Calculated properties

Q: What does r2SCAN meta-GGA give for Nb on Zr's site in Pb2ZrTiO6 (R3m)?
A: The shortest Nb–O bond length, q = +1 is 1.88 Å, the displacement of Nb from the lattice site in charge state +1 is 0.02 Å, the shortest Nb–O bond length, q = 0 is 1.86 Å, the displacement of Nb from the lattice site in charge state 0 is 0.06 Å, the shortest Nb–O bond length, q = -1 is 1.95 Å and the displacement of Nb from the lattice site in charge state -1 is 0.05 Å.

Q: What does DD-RSH-CAM give for a niobium atom occupying an aluminum lattice site in sapphire (Al2O3)?
A: The shortest Nb–O bond length, q = -1 is 2.11 Å and the displacement of Nb from the lattice site in charge state -1 is 0.03 Å.

Task: estimate the HSE06 hybrid DFT result for a niobium atom occupying a titanium lattice site in tetragonal perovskite PbTiO3.
Answer: shortest Nb–O bond length, q = +1 1.78 Å, displacement of Nb from the lattice site in charge state +1 0.09 Å, shortest Nb–O bond length, q = 0 1.79 Å and displacement of Nb from the lattice site in charge state 0 0.09 Å

Q: What does r2SCAN meta-GGA give for a niobium atom occupying a silicon lattice site in sinoite (Si2ON2)?
A: The shortest Nb–O bond length, q = +1 is 1.86 Å, the displacement of Nb from the lattice site in charge state +1 is 0.12 Å, the shortest Nb–O bond length, q = 0 is 1.89 Å, the displacement of Nb from the lattice site in charge state 0 is 0.23 Å, the shortest Nb–O bond length, q = -1 is 1.94 Å and the displacement of Nb from the lattice site in charge state -1 is 0.31 Å.

Q: What does DD-RSH-CAM give for a niobium atom occupying a silicon lattice site in zircon-type ZrSiO4?
A: The shortest Nb–O bond length, q = +1 is 1.79 Å, the displacement of Nb from the lattice site in charge state +1 is 0.00 Å, the shortest Nb–O bond length, q = 0 is 1.86 Å, the displacement of Nb from the lattice site in charge state 0 is 0.00 Å, the shortest Nb–O bond length, q = -1 is 1.93 Å and the displacement of Nb from the lattice site in charge state -1 is 0.00 Å.

Q: What does HSE06 hybrid DFT give for a niobium atom occupying a magnesium lattice site in B1 MgO?
A: The shortest Nb–O bond length, q = 0 is 2.21 Å and the displacement of Nb from the lattice site in charge state 0 is 0.00 Å.

Task: estimate the r2SCAN meta-GGA result for a niobium atom occupying a zirconium lattice site in t-ZrO2.
Answer: shortest Nb–O bond length, q = -1 2.13 Å and displacement of Nb from the lattice site in charge state -1 0.00 Å

Q: What does DD-RSH-CAM give for a niobium atom occupying a bismuth lattice site in Aurivillius-phase SrBi2Ta2O9 (Cmc2_1)?
A: The shortest Nb–O bond length, q = +2 is 1.77 Å, the displacement of Nb from the lattice site in charge state +2 is 0.48 Å, the shortest Nb–O bond length, q = +1 is 1.89 Å and the displacement of Nb from the lattice site in charge state +1 is 0.28 Å.